DFT results

compound; case; method; remark; quadrupole coupling C_Q of ⁷¹Ga [MHz]
a-In–Ga–Zn–O with cation ratio In:Ga:Zn = 4:2:3; "Ga atom (bonded to 4 O; 3.07 Å from the defect) at interstitial H (charge -1; as a hydroxyl; nearest metals Zn at 2.5 Å, Zn at 2.5 Å, In at 2.6 Å, In at 2.9 Å and In at 3.0 Å)"; LAK on r2SCAN geometries; "such values missed their lab check; a learned potential made the glass; it may ionize in a larger cell; metals trap two of the electrons, and in HSE06 such forms are almost never as stable as charge +1"; 14.5